We ran the learned potential PET-MAD, at its own relaxed structure and not DFT's on RuMoP₂ [P6₃/mmc] and found that its mean atomic volume of the MLFF-optimized structure is 14.35 Å³ per atom, its MLIP formation energy (MLIP-relaxed structures) is -0.575 eV/atom and its MLIP energy above competing phases (MLIP-relaxed structures) is 86 meV per atom.

When NbTi₂EuN₄ [P6₃/mmc] is calculated with the learned potential PET-OMATPES, at its own relaxed structure and not DFT's, the mean atomic volume of the MLFF-optimized structure is 11.11 Å³ per atom, the MLIP formation energy (MLIP-relaxed structures) is -1.561 eV/atom and the MLIP energy above competing phases (MLIP-relaxed structures) is 52 meV per atom.

When CuY₂O₄ [Cmce] is calculated with the learned potential PET-MAD, at its own relaxed structure and not DFT's, the mean atomic volume of the MLFF-optimized structure is 12.43 Å³ per atom, the MLIP formation energy (MLIP-relaxed structures) is -2.969 eV/atom and the MLIP energy above competing phases (MLIP-relaxed structures) is 18 meV per atom.

We ran the learned potential PET-OMat, at its own relaxed structure and not DFT's on CdRhDy₂ [Fm3̄m] and found that its mean atomic volume of the MLFF-optimized structure is 22.80 Å³ per atom, its MLIP formation energy (MLIP-relaxed structures) is -0.525 eV/atom and its MLIP energy above competing phases (MLIP-relaxed structures) is 93 meV per atom.